Calculated properties

- TiN (space group No. 225), S interstitial migration, host N pushed off its site and replaced by S in the relaxed initial state: r2SCAN (remark: not checked against measurements; the small cell strains the interstitial, raising its energy; the small cell strains the saddle, raising its energy) activation barrier for 3D migration neglecting zero-point vibrational energy 2.95 eV, migration energy for three-dimensional diffusion including zero-point energy 2.94 eV